Calculated properties

Zn₄Se₂STe [Pm, No. 6] by RPBE (remark: doubtful: it includes the strain energy of another functional's geometry) => energy of mixing from Zn4Se3Te and Zn4S3Te in the Amm2 structure 3.715 meV/atom